Computed values

* CPb5Tl2Zr2 in P-3m1: r2SCAN net magnetization 0.00 Bohr magnetons per atom
* KI in P63/mmc: r2SCAN net magnetization 0.00 Bohr magnetons per atom